DFT results

When an inhibitor layer of bis(dimethylamino)dimethylsilane (bound by SiMe2(NMe2)2 + H* → SiC4H12N* + C2H7N) on amorphous SiO2 film surface with an areal OH density of 4.1/nm² (A = 1.45 nm² per cell) is calculated with HSE06-D3(BJ)//r2SCAN+rVV10 (remark: r2SCAN+rVV10 missed its lab check on layers' densities and losses; one patch of a glass that a learned potential made; the slab has a lower form), the saturation packing density, limited by available sites or by a loss of over 0.7 eV in energy gain relative to the first molecule is 2.1 molecules per nm².

When gaseous PtF3 (name: platinum trifluoride) is calculated with binary-encounter-Bethe (BEB) theory on Hartree-Fock orbitals with an ωB97M-V threshold (remark: not checked against measurements; Hartree-Fock's electronic state may differ from DFT's), the total electron impact ionisation cross-section at 200 eV is 6.69 Å², the total electron impact ionisation cross-section at 500 eV is 4.46 Å² and the total electron impact ionisation cross-section at 1000 eV is 2.85 Å².

When the second transition state in the aqueous oxidation of the Si-Si bond of SiHF2-SiH3 (a cluster model of silicon) by HO2⁻ (3 further explicit waters, etchant at 1 mol/L, multistep oxidation; at this point: Si-O forms and Si-O breaks) is calculated with ωB97M-V/SMD//B3LYP-D4, the Wiberg bond order between the central Si and the leaving Si is 0.92, the charge of the central Si in Knizia's intrinsic atomic orbital scheme is 1.29 e and the IAO charge q(Si) of the leaving atom is 0.37 e.

When an N atom (bonded to 2 C and Si, and to Al of the surface) of intact adsorbed SiMe3(NMe2) on amorphous Al2O3 with 7.2 F atoms/nm² (θ = 0.90 nm⁻²) is calculated with HSE06 ΔSCF on r2SCAN+rVV10 geometries (remark: not checked against measurements; one small patch, and a learned potential made the glass; the surface is metastable, as it has a lower form; a bond of the surface opens), the N 1s BE shift referenced to N attached to 2 C and one Si in TMSDMA vapor is 2.48 eV.

We ran r2SCAN-D4/SMD//B3LYP-D4 with no outer waters on the aqueous conversion of [Ce(OH)3(H2O)4]⁺ (pentagonal bipyramidal, singlet) to [CeO(OH)(H2O)4]⁺ (octahedral, singlet) (balanced by liquid water) (remark: not checked against measurements) and found that its standard ΔG at 25 °C is 15.8 kJ mol⁻¹.

We ran r2SCAN on r2SCAN+rVV10 geometries on an isolated slab with 8 metal-atom layers built from bulk P42/nmc HfO2 in the (100) orientation (Miller indices referred to a 3.6 × 3.6 × 5.2 Å cell, under -1.5% biaxial strain, clean surfaces) (remark: not checked against measurements; the film left that phase as it relaxed, and what it became depends on the search) and found that its surface excess energy per unit area, averaged over both sides and referenced to the equally strained crystal is 1.343 J/m², its energy with respect to strain-free monoclinic bulk (P21/c) is 543.6 meV per cation and its absolute vacuum-level difference between the two surfaces is 0.00 eV.

When a Si dangling bond backed by two C and one N near the nitrided SiO2/4H-SiC(11-20) interface (0.6 Å into the 4H-SiC from interface 2, total charge 0, reaction: Si• + H2O → Si-OH + H) is calculated with LC-ωPBE + transition-state theory with a kT/h prefactor (remark: one path at one site in one model; the bonds that change differ from those named; an end point may not be fully relaxed; not checked against measurements), the log10 of the ZPE-corrected reverse rate constant in s⁻¹ at 125 °C is -0.5 and the log10 of the ZPE-corrected reverse rate constant in s⁻¹ at 400 °C is 5.2.

When an O atom (bonded to 1 In, 1 Ga and 2 Zn; 3.18 Å from the defect) at interstitial H (charge +1; as a hydroxyl; nearest metals Zn at 2.3 Å, Zn at 2.3 Å, Zn at 2.5 Å, In at 2.6 Å and Ga at 2.9 Å) in InGaZnO4 in the amorphous state is calculated with r²SCAN (remark: not checked against measurements; a learned potential made the glass; without the cell's charged background, about 0.2 eV higher per unit of positive charge; with the core hole its sign may differ), the initial-state O 1s core-level shift (CLS) from the mean O binding energy in the defect-free film is 0.73 eV and the initial-state oxygen 1s core-electron binding energy minus that of the same atom without the defect is 0.15 eV.

When subsurface Cl_i beneath Ni/Si-terminated NiSi(010) (axes b < a < c, 1.7 Cl atoms/nm², most stable site 2.15 to 4.3 Å deep) is calculated with rev-vdW-DF2 (remark: this method missed its lab check on pure metals; a host atom moved far off its site; metastable, as a structure with a displaced host atom lies over 1 eV lower), the absorption energy E_abs of Cl referenced to HCl(g) − 1/2 H2(g) (negative when exothermic) is 5.39 eV and the E − E(Cl on surface) is 6.70 eV.

When the gas-phase oxidative addition RhCl(PF3) + CH3CH2I → Rh(C2H5)ClI(PF3) is calculated with CCSD(T)//ωB97X-D3(BJ) (remark: the same calculation in ωB97M-V missed its lab check on transition metals' reaction enthalpies), the enthalpy change of the reaction at 298 K is -205.7 kJ mol⁻¹.

We ran r2SCAN+rVV10 on an O atom (bonded to C, and to 2 Mo of the surface; O-C 1.19 Å, O-surface Mo 2.36 to 2.58 Å) of intact adsorbed W(CO)6 on Mo(110)-(2×1)-O (θ = 1/2, 3-fold hollow sites) (θ = 0.89 nm⁻²) (remark: at best metastable, as a reacted form is lower) and found that its height above the topmost non-hydrogen atom of the adsorbate-free surface is 1.0 angstrom.

When Au on the Si site (AuSi) in β-silicon nitride (charge -1, atom: N with 2 Si at 1.67 to 1.69 Å and 1 Au at 1.97 Å, 2.0 Å from the defect) is calculated with r²SCAN (remark: the ground state's spin is unsure), the net Bader charge on N in the ground state is -1.88 e and the change in N Bader charge relative to the perfect crystal is 0.43 e.